First-principles data

At the HSE06 level, the Tc$_{Al}$ defect in wurtzite aluminum nitride (P6$_3$mc, #186) (charge +1, spin 1/2, about Cs symmetry, nucleus: N with 3 Al at 1.90 to 1.92 Å and 1 Tc at 1.96 Å, 1.96 Å from the atom with the most spin, mean of 2 alike) shows a ¹⁴N Fermi contact hyperfine constant of -1.84 MHz, a dipolar hyperfine coupling T of ¹⁴N (A∥ = A$_{iso}$ + 2T) of 1.89 MHz, a quadrupolar coupling constant C$_Q$ for nitrogen-14 of -1.32 MHz, a η$_Q$ of 0.85, a net unpaired spin inside the atomic Voronoi polyhedron of 0.021 electrons and a s-projected spin magnetization within the atom's PAW sphere of -0.001 electrons.